{"formula": "CdSnSbP", "sg": "I2_12_12_1", "xc": "r2SCAN+rVV10", "44 component of the elastic stiffness tensor in Voigt notation [GPa]": 31.5, "55 component of the elastic stiffness tensor in Voigt notation [GPa]": 29.9, "66 component of the elastic stiffness tensor in Voigt notation [GPa]": 33.2}
{"formula": "V2PdPt", "sg": "P4/mmm", "xc": "r2SCAN", "11 component of the elastic stiffness tensor in Voigt notation [GPa]": 235, "12 component of the elastic stiffness tensor in Voigt notation [GPa]": 153, "13 component of the elastic stiffness tensor in Voigt notation [GPa]": 155, "33 component of the elastic stiffness tensor in Voigt notation [GPa]": 328, "44 component of the elastic stiffness tensor in Voigt notation [GPa]": 136, "66 component of the elastic stiffness tensor in Voigt notation [GPa]": 174}